Q: What does phonons at Γ and the response to a field (r2SCAN+rVV10) give for NaMgBi in P4/nmm (temperature: 900, bands: hse06, carriers: holes, doping: 19)?
A: The zero-frequency dielectric constant ε(0) given to AMSET is 16.6 and the effective POP energy is 19 meV.

Q: What does phonons at Γ and the response to a field (r2SCAN+rVV10) give for ordered SnTe0.25Se0.75 in Pm, #6 (temperature: 900, bands: hse06, carriers: electrons, doping: 19)?
A: The zero-frequency dielectric constant ε(0) given to AMSET is 33.3 and the effective POP energy is 19 meV.